Simulation summary

Formula; Symmetry; Functional; Remark; Mixing enthalpy with respect to P63mc GaN and P63mc ScN [meV atom⁻¹]
Sc₅GaN₆; P6̄2m; PBEsol; doubtful: the cell and its end members may not have kept one structure; 72.69